| Compound | Theory | Remark | Result |
|---|---|---|---|
| melt-quenched amorphous Si–B–P–La–O (21.6 at.% Si, 6.5 at.% B, 3.4 at.% P, 2.7 at.% La and 65.7 at.% O) | r²SCAN+rVV10 | a learned potential made the glass | mean Born charge (B) 2.31 e; mean Born charge (La) 3.80 e; mean Born charge (O) -1.63 e; mean Born charge (P) 3.48 e; mean Born charge (Si) 3.24 e |
| melt-quenched amorphous Si–Al–B–Ti–O (19.3 at.% Si, 8.9 at.% Al, 5 at.% B, 2.5 at.% Ti and 64.3 at.% O) | r²SCAN+rVV10 | a learned potential made the glass | mean Born charge (Al) 2.72 e; mean Born charge (B) 2.22 e; mean Born charge (O) -1.66 e; mean Born charge (Si) 3.24 e; mean Born charge (Ti) 3.83 e |
| melt-quenched amorphous SnGeSe (atomic ratio Sn:Ge:Se = 10:26:64) | r²SCAN+rVV10 | a learned potential made the glass | mean Born charge (Ge) 2.45 e; mean Born charge (Se) -1.42 e; mean Born charge (Sn) 2.73 e |
| melt-quenched amorphous Sb4TeS5 | r²SCAN+rVV10 | a learned potential made the glass | mean Born charge (S) -2.31 e; mean Born charge (Sb) 3.33 e; mean Born charge (Te) -1.80 e |
| melt-quenched amorphous Hf–Si–Zr–O–N (22.2 at.% Hf, 6.9 at.% Si, 5.5 at.% Zr, 57.5 at.% O and 7.8 at.% N) | r²SCAN+rVV10 | a learned potential made the glass | mean Born charge (Hf) 4.88 e; mean Born charge (N) -2.92 e; mean Born charge (O) -2.39 e; mean Born charge (Si) 3.58 e; mean Born charge (Zr) 4.92 e |
| melt-quenched amorphous GeSe (atomic ratio Ge:Se = 6:94) | r²SCAN+rVV10 | a learned potential made the glass | mean Born charge (Ge) 2.36 e; mean Born charge (Se) -0.15 e |
| melt-quenched amorphous Si14Hf10.7Ge8.7O66.7 | r²SCAN+rVV10 | a learned potential made the glass; the cells have voids | mean Born charge (Ge) 3.34 e; mean Born charge (Hf) 4.40 e; mean Born charge (O) -1.86 e; mean Born charge (Si) 3.40 e |
| melt-quenched amorphous Al–Zr–Hf–O (21.4 at.% Al, 12.9 at.% Zr, 2.6 at.% Hf and 63.1 at.% O) | r²SCAN+rVV10 | a learned potential made the glass | mean Born charge (Al) 2.97 e; mean Born charge (Hf) 4.67 e; mean Born charge (O) -2.18 e; mean Born charge (Zr) 4.82 e |
| melt-quenched amorphous Hf–La–O–N (28 at.% Hf, 9.8 at.% La, 45.4 at.% O and 16.8 at.% N) | r²SCAN+rVV10 | a learned potential made the glass | mean Born charge (Hf) 4.75 e; mean Born charge (La) 4.32 e; mean Born charge (N) -3.22 e; mean Born charge (O) -2.66 e |
| amorphous Ge23Sb23Se29Te25 | r²SCAN+rVV10 | a learned potential made the glass | mean Born charge (Ge) 2.16 e; mean Born charge (Sb) 2.61 e; mean Born charge (Se) -2.25 e; mean Born charge (Te) -1.90 e |
| melt-quenched amorphous Sn–Ga–O (27.6 at.% Sn, 6.9 at.% Ga and 65.5 at.% O) | r²SCAN+rVV10 | a learned potential made the glass | mean Born charge (Ga) 3.15 e; mean Born charge (O) -2.07 e; mean Born charge (Sn) 4.13 e |
| melt-quenched amorphous Zr–Nb–Al–O (18.2 at.% Zr, 8.3 at.% Nb, 6.6 at.% Al and 66.9 at.% O) | r²SCAN+rVV10 | a learned potential made the glass | mean Born charge (Al) 3.14 e; mean Born charge (Nb) 5.84 e; mean Born charge (O) -2.46 e; mean Born charge (Zr) 5.21 e |
| amorphous Si45Al42Hf13 oxide | r²SCAN+rVV10 | a learned potential made the glass | mean Born charge (Al) 2.79 e; mean Born charge (Hf) 4.37 e; mean Born charge (O) -1.80 e; mean Born charge (Si) 3.26 e |
| amorphous Nb51W22Ti20Si7 oxide | r²SCAN+rVV10 | a learned potential made the glass | mean Born charge (Nb) 6.29 e; mean Born charge (O) -2.36 e; mean Born charge (Si) 4.33 e; mean Born charge (Ti) 5.20 e; mean Born charge (W) 5.83 e |
| amorphous Y72Al15Hf13 oxide | r²SCAN+rVV10 | a learned potential made the glass | mean Born charge (Al) 2.76 e; mean Born charge (Hf) 4.67 e; mean Born charge (O) -2.35 e; mean Born charge (Y) 3.72 e |
| melt-quenched amorphous Si–Sr–Al–O (21.4 at.% Si, 9 at.% Sr, 7.1 at.% Al and 62.5 at.% O) | r²SCAN+rVV10 | a learned potential made the glass | mean Born charge (Al) 2.64 e; mean Born charge (O) -1.71 e; mean Born charge (Si) 3.09 e; mean Born charge (Sr) 2.42 e |